{"formula": "Ti2AgAl3", "sg": "Cmmm", "case": "(010) surface, 6.2 Å film", "xc": "LDA", "remark": "doubtful: it includes the strain energy of another functional's geometry", "surface energy per unit area [J/m²]": 2.14}